Calculated properties

The band of the O-H stretch of OH bonded to Si (mixed with the O-H stretch of OH bonded to B and Hf; 2 modes per cell) at the reacting site after the step B-O-H* + HfCl4 → B-O-HfCl3* + HCl (earlier: BCl3 binds at O-H and loses Cl as HCl, then H2O replaces the grafted group's Cl with OH, releasing HCl (twice)) on α-cristobalite SiO2(101) slab bearing 4.9 single silanols (≡Si-OH) per square nanometer of surface (1.6 nm² cell) was studied in rev-vdW-DF2 (remark: not checked against measurements; the product may have lower forms), where its infrared intensity per cell for polarization perpendicular to the surface equals 24 km/mol.
The band of the C-C stretch of CH3 bonded to C (mixed with the skeletal bend at SiH2 bonded to N and O; bend of OH bonded to Ga and In; the 3rd highest in wavenumber of 3 such; one mode per cell) at the reacting site before the step O-H* + O-SiH2(NHtBu)* → (O)2SiH2* + tBuNH2 (earlier: SiH2(NHtBu)2 binds at O-H and loses NHtBu as tBuNH2) on a-InGaZnO4 terminated by OH at an areal density of 6.9 nm⁻² (1.2 nm² cell) was studied in DFT-PBEsol (remark: not checked against measurements; one small patch, and a learned potential made the glass), where its infrared intensity per cell for polarization perpendicular to the surface equals 0.3 km/mol.
The band of the wag of NH2 bonded to Si (the higher in wavenumber of 2 such; one mode per cell) at the reacting site after the step N-H* + MoO2Cl2 → N-MoO2Cl* + HCl on Si(100)-(2×1), with one NH2 and one H on each dimer, and every NH2 on the same side of the row (1.2 nm² cell) was studied in DFT-PBEsol (remark: not checked against measurements; the product may have lower forms; rough, from few k-points), where its per-cell infrared absorption intensity summed over x and y in the surface plane equals 360 km/mol.
Within r²SCAN+rVV10, the band of the wag of NH2 bonded to Hf and Si (the lower in wavenumber of 2 such; one mode per cell) at the reacting site before the step N-HfCl2(NH2)* + NH3 → N-HfCl(NH2)2* + HCl (earlier: HfCl4 binds at N-H and loses Cl as HCl, then NH3 replaces the grafted group's Cl with NH2, releasing HCl) on β-Si3N4(0001) with 6.0 NH2 and 6.0 NH per nm² (1.5 nm² cell) (remark: not checked against measurements) is found to have an infrared intensity per cell for polarization perpendicular to the surface of 82 km/mol.
The band of the O-H stretch of OH bonded to Hf (one mode per cell) at the reacting site before the step O-H* + SiMe3(NMe2) → O-SiMe3* + HNMe2 on a-HfO2 terminated by OH at an areal density of 6.7 nm⁻² (1.2 nm² cell) was studied in DFT-PBEsol (remark: not checked against measurements; one small patch, and a learned potential made the glass), where its infrared intensity per cell for polarization perpendicular to the surface equals 6.1 km/mol.
The band of the antisymmetric C-H stretch of CH2 bonded to O and Ru (one mode per cell) at the reacting site after the step OMe* → H2C=O* + H* (earlier: OMe is adsorbed alone) on bare ruthenium (0001) substrate (1.0 nm² cell) was studied in r²SCAN+rVV10 (remark: not checked against measurements; the product may have lower forms), where its infrared intensity per cell for polarization perpendicular to the surface equals 0.0 km/mol.